1. Y$_{2}$Zn$_{3}$In intermetallic in Fmmm: r²SCAN mean Bader charge on yttrium atoms 1.61 e, mean Bader charge on zinc atoms -0.72 e, mean Bader charge on indium atoms -1.07 e
2. MgAl2O4 in Pnma: r²SCAN mean Bader charge on magnesium atoms 1.74 e, mean Bader charge on aluminum atoms 2.58 e, mean Bader charge on oxygen atoms -1.72 e
3. Sr$_{8}$As$_{5}$S in I$\bar{4}$: r²SCAN+rVV10 mean Bader charge on strontium atoms 1.39 e, mean Bader charge on arsenic atoms -1.91 e, mean Bader charge on sulfur atoms -1.56 e
4. Hf3Fe2Ir in P4/mmm: r²SCAN mean Bader charge on hafnium atoms 1.42 e, mean Bader charge on iron atoms -1.25 e, mean Bader charge on iridium atoms -1.76 e
5. Ge2Se3 in R-3m: r²SCAN+rVV10 mean Bader charge on germanium atoms 0.83 e, mean Bader charge on selenium atoms -0.55 e
6. niobium vanadium gallium carbide (NbVGaC) in P$\bar{6}$m2: r²SCAN mean Bader charge on niobium atoms 1.21 e, mean Bader charge on vanadium atoms 1.25 e, mean Bader charge on gallium atoms -0.65 e, mean Bader charge on carbon atoms -1.82 e
7. MnCoNiGa intermetallic in F$\bar{4}$3m: r²SCAN mean Bader charge on manganese atoms 0.58 e, mean Bader charge on cobalt atoms -0.29 e, mean Bader charge on nickel atoms -0.49 e, mean Bader charge on gallium atoms 0.20 e
8. Ca$_{2}$Ag$_{5}$Zn$_{4}$ intermetallic in Immm: r²SCAN mean Bader charge on calcium atoms 1.40 e, mean Bader charge on silver atoms -0.49 e, mean Bader charge on zinc atoms -0.09 e
9. manganese protactinium selenide (Mn$_{2}$PaSe$_{6}$) in C2/m: r²SCAN+rVV10 mean Bader charge on manganese atoms 1.15 e, mean Bader charge on protactinium atoms 2.10 e, mean Bader charge on selenium atoms -0.74 e
10. SrRbCl₃ in Pm3̄m, #221: r²SCAN+rVV10 mean Bader charge on rubidium atoms 0.92 e, mean Bader charge on strontium atoms 1.61 e, mean Bader charge on chlorine atoms -0.84 e
11. Ba$_{3}$InSn$_{8}$ intermetallic in P3m1: r²SCAN mean Bader charge on barium atoms 1.19 e, mean Bader charge on indium atoms 0.03 e, mean Bader charge on tin atoms -0.45 e
12. strontium copper arsenide (Sr$_{7}$Cu$_{44}$As$_{23}$) in Fm$\bar{3}$m: r²SCAN mean Bader charge on strontium atoms 1.40 e, mean Bader charge on copper atoms 0.17 e, mean Bader charge on arsenic atoms -0.75 e
13. lanthanum chromium tantalum oxide (LaCrTaO$_{6}$) in P$\bar{3}$1c: r²SCAN+U mean Bader charge on lanthanum atoms 2.31 e, mean Bader charge on chromium atoms 2.10 e, mean Bader charge on tantalum atoms 3.00 e, mean Bader charge on oxygen atoms -1.23 e
14. Fe$_{5}$Ir intermetallic in P4/mmm: r²SCAN mean Bader charge on iron atoms 0.18 e, mean Bader charge on iridium atoms -0.90 e
15. barium strontium bismuth phosphide (Ba$_{2}$Sr$_{5}$Bi$_{3}$P$_{2}$) in I4/mmm: r²SCAN+rVV10 mean Bader charge on barium atoms 1.32 e, mean Bader charge on strontium atoms 1.38 e, mean Bader charge on bismuth atoms -1.86 e, mean Bader charge on phosphorus atoms -1.98 e
16. yttrium ruthenium gallium boride (YRu$_{2}$Ga$_{2}$B) in P4/mmm: r²SCAN mean Bader charge on yttrium atoms 1.78 e, mean Bader charge on ruthenium atoms -0.56 e, mean Bader charge on gallium atoms -0.11 e, mean Bader charge on boron atoms -0.42 e
17. Rb3Na(CO3)2 in P-3m1: r²SCAN mean Bader charge on rubidium atoms 0.87 e, mean Bader charge on sodium atoms 0.91 e, mean Bader charge on carbon atoms 2.30 e, mean Bader charge on oxygen atoms -1.35 e
18. C$_{7}$H$_{5}$FO$_{3}$ in P2$_{1}$/c: r²SCAN+rVV10 mean Bader charge on carbon atoms 0.40 e, mean Bader charge on hydrogen atoms 0.31 e, mean Bader charge on oxygen atoms -1.22 e, mean Bader charge on fluorine atoms -0.69 e
19. TlLaSiSe$_{4}$ in P2$_{1}$/m: r²SCAN+rVV10 mean Bader charge on thallium atoms 0.64 e, mean Bader charge on lanthanum atoms 1.87 e, mean Bader charge on silicon atoms 2.24 e, mean Bader charge on selenium atoms -1.19 e
20. BaPd$_{2}$Ga$_{2}$ intermetallic in P2$_{1}$/c: r²SCAN mean Bader charge on barium atoms 1.32 e, mean Bader charge on palladium atoms -0.82 e, mean Bader charge on gallium atoms 0.16 e
21. fluorite-type PtSn$_{2}$ in Fm$\bar{3}$m: r²SCAN mean Bader charge on platinum atoms -1.29 e, mean Bader charge on tin atoms 0.64 e
22. La$_{2}$RhIrGa$_{4}$ intermetallic in Amm2: r²SCAN mean Bader charge on lanthanum atoms 1.45 e, mean Bader charge on rhodium atoms -1.22 e, mean Bader charge on iridium atoms -1.57 e, mean Bader charge on gallium atoms -0.03 e
23. Sc11Pt4Ga9 in Cmmm: r²SCAN mean Bader charge on scandium atoms 1.49 e, mean Bader charge on platinum atoms -1.87 e, mean Bader charge on gallium atoms -1.00 e
24. calcium palladium phosphide (CaPd$_{4}$P$_{2}$) in P4$_{2}$/mnm: r²SCAN mean Bader charge on calcium atoms 1.44 e, mean Bader charge on palladium atoms -0.18 e, mean Bader charge on phosphorus atoms -0.36 e
25. strontium silver germanide (SrAg$_{3}$Ge) in I4mm: r²SCAN mean Bader charge on strontium atoms 1.45 e, mean Bader charge on silver atoms -0.37 e, mean Bader charge on germanium atoms -0.34 e
26. Ag2Au4Sn in Cmmm: r²SCAN mean Bader charge on silver atoms 0.23 e, mean Bader charge on gold atoms -0.33 e, mean Bader charge on tin atoms 0.86 e
27. Sc13Mg3 in Amm2: r²SCAN mean Bader charge on magnesium atoms -0.35 e
28. sodium manganese tantalum selenide (Na$_{3}$Mn$_{2}$TaSe$_{6}$) in C2/m: r²SCAN mean Bader charge on sodium atoms 0.86 e, mean Bader charge on manganese atoms 1.20 e, mean Bader charge on tantalum atoms 2.05 e, mean Bader charge on selenium atoms -1.17 e
29. zirconium chromium iron carbide (Zr$_{2}$Cr$_{4}$Fe$_{3}$C$_{3}$) in C2/c: r²SCAN mean Bader charge on zirconium atoms 1.71 e, mean Bader charge on chromium atoms 0.78 e, mean Bader charge on iron atoms -0.54 e, mean Bader charge on carbon atoms -1.64 e
30. nickel beryllium silicide (Ni$_{2}$BeSi$_{2}$) in P$\bar{3}$m1: r²SCAN mean Bader charge on nickel atoms -1.17 e, mean Bader charge on beryllium atoms 1.58 e, mean Bader charge on silicon atoms 0.38 e
31. ordered HfGa$_{1.5}$Al$_{0.5}$ in Cmmm: r²SCAN mean Bader charge on hafnium atoms 1.14 e, mean Bader charge on gallium atoms -0.80 e, mean Bader charge on aluminum atoms 0.14 e
32. MoNi$_{2}$Rh intermetallic in Pmm2: r²SCAN mean Bader charge on molybdenum atoms 0.89 e, mean Bader charge on nickel atoms -0.18 e, mean Bader charge on rhodium atoms -0.53 e